Calculated properties

InGaZnO4 (amorphous), In atom (bonded to 6 O; 3.05 Å from the defect) at interstitial H (charge -1; as a hydroxyl; nearest metals Ga at 2.7 Å, In at 2.8 Å, In at 2.8 Å, Zn at 2.9 Å and In at 2.9 Å) / r2SCAN meta-GGA (remark: not checked against measurements; a learned potential made the glass; it may ionize in a larger cell; metals trap two of the electrons, and in HSE06 such forms are almost never as stable as charge +1; without the cell's charged background, about 0.2 eV higher per unit of positive charge; with the core hole its sign may differ) / initial-state In 1s binding energy relative to the average for indium in the defect-free film 0.10 eV / In 1s BE shift (initial state only, same atom, defective minus pristine) 0.08 eV